| Formula | Symmetry | System | Method | Remark | Electron effective mass [m_e] |
|---|---|---|---|---|---|
| Rb2CsScF6 | I4/m | +1.2% biaxial strain in the (110) plane | LDA | - | 0.49 |
| monoclinic ordered Sc0.5In0.5N | C2/m, #12 | - | PBEsol | doubtful | 0.41 |
| orthorhombic ordered In0.8Ga0.2P | Imm2, #44 | -3.6% uniaxial strain along [001] | LDA | - | 0.06 |
| BaCaTi2O6 | Amm2 | +1% biaxial strain in the (001) plane | PBE | - | 0.83 |